Computed values

[r2SCAN+rVV10] polar Pca2₁ HfO2 with cation-site fractions of 12.5% Ga and 12.5% Nb, 0 GPa, Hf24Ga4Nb4O64 quasirandom supercell, single configuration: mean Born effective charge on Ga atoms = 3.60 e, mean Born effective charge on Hf atoms = 5.25 e, mean Born effective charge on Nb atoms = 6.12 e, mean Born effective charge on O atoms = -2.57 e
[r2SCAN+rVV10] Y-doped wurtzite GaN with Y on 8.33% of cation sites, (0001) growth plane, -2% biaxial strain, disorder represented by a single quasi-random Ga44Y4N48 supercell: average Z*_Born(Ga) for directions perpendicular to c = 2.62 e, mean Z*33 of Ga (3 ∥ c) = 2.78 e, average Z*_Born(Y) for directions perpendicular to c = 3.27 e, mean Z*33 of Y (3 ∥ c) = 3.41 e, average Z*_Born(N) for directions perpendicular to c = -2.68 e, mean Z*33 of N (3 ∥ c) = -2.83 e
[r2SCAN+rVV10] polar Pca2₁ ZrO2 with cation-site fractions of 3.12% Ga and 3.12% Nb, 0 GPa, Zr30GaNbO64 quasirandom supercell, single configuration: mean Born effective charge on Ga atoms = 3.69 e, mean Born effective charge on Zr atoms = 5.38 e, mean Born effective charge on Nb atoms = 6.30 e, mean Born effective charge on O atoms = -2.68 e
[r2SCAN+rVV10] wurtzite GaN with La on 16.7% of the cation sites, (0001) film at -3% biaxial strain, one quasi-random Ga40La8N48 cell: average Z*_Born(Ga) for directions perpendicular to c = 2.65 e, mean Z*33 of Ga (3 ∥ c) = 2.82 e, average Z*_Born(La) for directions perpendicular to c = 3.91 e, mean Z*33 of La (3 ∥ c) = 4.18 e, average Z*_Born(N) for directions perpendicular to c = -2.86 e, mean Z*33 of N (3 ∥ c) = -3.04 e